Calculated properties

With LAK on r2SCAN geometries, we obtain for an O atom (bonded to 2 In and 1 Ga; 3.03 Å from the defect) at interstitial H (charge -1; as H on metal; nearest metals Zn at 1.6 Å, Zn at 1.7 Å, Ga at 2.5 Å, Ga at 2.8 Å and In at 3.5 Å) in a-InGaZnO$_4$ (remark: such values missed their lab check; a learned potential made the glass; usually not the lowest form at this charge; includes a lasting rearrangement of the glass) a ¹⁷O QCC (C_Q) of 5.07 MHz.